Computed values

Crystal & Space group & Case & Theory & Remark & Result \\
\hline
bare Si(100), with buckled dimers (p(2×2)) & - & C atom (bonded to 3 H and Al) of intact adsorbed AlMeCl2, coverage 0.85 per nm² & HSE06 ΔSCF on r2SCAN+rVV10 geometries & not checked against measurements; at best metastable, as a reacted form is lower & core-level C 1s binding-energy shift (relative to C bonded to 3 H and Al in gaseous AlMeCl2) -1.33 eV \\
(2×2)-O/Ru(0001) (0.25 ML, hcp hollow) & - & C atom (bonded to 2 H, and to 3 Ru of the surface) of intact adsorbed CH2, surface concentration Γ = 0.99 nm⁻² & PBEsol ΔSCF on r2SCAN+rVV10 geometries & not checked against measurements & shift in C 1s core ionisation energy (binding energy plus adsorbate-free surface work function) relative to carbon attached to 4 H in CH4 gas -1.83 eV \\
HfO2(-111) (monoclinic, hydroxylated, 2.3 terminal OH nm⁻² + 2.3 bridging OH nm⁻²) & - & C atom (in C10H10ClHf; bonded to H, 2 C and Hf; one of 10 alike) of the adsorbed product of the step O-H* + HfCp2Cl2 → O-Hf(C5H5)2Cl* + HCl, surface concentration Γ = 0.76 nm⁻² & PBEsol ΔSCF on r2SCAN+rVV10 geometries & not checked against measurements; the product may have lower forms & core-level C 1s binding-energy shift (relative to C bonded to H, 2 C and Hf in gaseous HfCp2Cl2) -0.68 eV \\
amorphous SiO2 with 4.1 OH groups/nm² & - & C atom (in C4H8O; bonded to H, O and C, and to O of the surface) of reacted butanal (inserted into a surface Si-O bond), surface concentration Γ = 0.69 nm⁻² & PBEsol ΔSCF on r2SCAN+rVV10 geometries & not checked against measurements; one small patch, and a learned potential made the glass; the surface is metastable, as it has a lower form; other products may be lower & core-level C 1s binding-energy shift (relative to C bonded to H, O and C in gaseous butanal) 0.32 eV \\
hydroxylated alpha-phase Al2O3 (0001) with 15.3 × 10¹⁴ bridging OH groups per cm² & - & C atom (in C4H10Ga; bonded to 2 H, C and Ga; one of 2 alike) of the adsorbed product of the step O-H* + GaEt3 → O-GaEt2* + C2H6, surface concentration Γ = 0.73 nm⁻² & HSE06 ΔSCF on r2SCAN+rVV10 geometries & not checked against measurements; the product may have lower forms & core-level C 1s binding-energy shift (relative to C bonded to 2 H, C and Ga in gaseous GaEt3) -1.85 eV \\
β-Ga2O3 & C2/m & C on O's site, charge 0, on the O site with 3 Ga at 1.84 to 1.94 Å, atom: C with 1 O at 1.62 Å and 3 Ga at 1.94 to 1.97 Å, part of the defect & r2SCAN ΔSCF & such values missed their lab check; less sure, as charge may have moved towards the hole & ΔE_B(C 1s) relative to C_i (q = +4) -8.28 eV; C 1s XPS shift due to final-state effects (referenced to interstitial carbon in the +4 charge state) -0.89 eV \\
pristine TiN(100) & - & C atom (bonded to 3 H and C; one of 2 alike) of intact adsorbed AlMe2(OiPr), surface concentration Γ = 0.86 nm⁻² & r2SCAN ΔSCF on r2SCAN+rVV10 geometries & not checked against measurements; the hole is probably overscreened in this small cell & core-level C 1s binding-energy shift (relative to C bonded to 3 H and C in gaseous AlMe2(OiPr), after adding the adsorbate-free surface's work function) -1.53 eV; final-state (screening) part of the C 1s shift (relative to C bonded to 3 H and C in gaseous AlMe2(OiPr), after adding the adsorbate-free surface's work function) -1.88 eV \\
amorphous InGaZnO4 with 6.9 OH per nm² & - & C atom (in C2H7InNO; bonded to 3 H and N; one of 2 alike) of the adsorbed product of the step O-In(NMe2)2* + H2O → O-In(NMe2)(OH)* + HNMe2 (earlier: In(NMe2)3 monomer binds at O-H and loses NMe2 as HNMe2), coverage 0.86 per nm² & HSE06 ΔSCF on r2SCAN+rVV10 geometries & not checked against measurements; one small patch, and a learned potential made the glass; the surface is metastable, as it has a lower form; the product may have lower forms & core-level C 1s binding-energy shift (relative to C bonded to 3 H and N in gaseous In(NMe2)3) -0.13 eV \\
diamond (C) & - & H–N complex (H_{i}–N_{C}), charge 0, atom: C with 1 H at 1.04 Å and 3 C at 1.49 Å, 1.0 Å from the defect & HSE06 ΔSCF on r2SCAN geometries & such values missed their lab check; it made C-H's shift too negative & ΔE_B(C 1s) relative to the perfect crystal -2.35 eV \\
4H-SiC(0001) with each outermost Si capped by one OH & - & C atom (bonded to 2 H, C and Al; one of 3 alike) of intact adsorbed AlEt3, surface concentration Γ = 1.02 nm⁻² & PBEsol ΔSCF on r2SCAN+rVV10 geometries & not checked against measurements; an idealized termination & C 1s binding energy shift relative to C bonded to 2 H, C and Al in gas-phase triethylaluminum -1.76 eV \\
(111)-oriented CoSi2 with a bare surface ending in the atomic planes Si, Co, Si & - & C atom (bonded to 3 H and Al; one of 2 alike) of intact adsorbed AlMe2Cl, surface concentration Γ = 0.91 nm⁻² & PBEsol ΔSCF on r2SCAN+rVV10 geometries & not checked against measurements; at best metastable, as a reacted form is lower & ΔE_B(C 1s) relative to C bound to 3 H and Al in gaseous Me2AlCl, after adding the work function Φ of the adsorbate-free surface -2.10 eV \\
NH2- and NH-covered beta-phase Si3N4(0001) (6.0 and 6.0 per nm², respectively) & - & C atom (in C8H8O2Ru; bonded to O and Ru; one of 2 alike) of the adsorbed product of the step Ru(chd)(CO)3 → Ru(chd)(CO)2* + CO (chd = 1,3-cyclohexadiene), surface concentration Γ = 0.67 nm⁻² & HSE06 ΔSCF on r2SCAN+rVV10 geometries & not checked against measurements; the product may have lower forms & core-level C 1s binding-energy shift (relative to C bonded to O and Ru in gaseous Ru(chd)(CO)3) -2.50 eV \\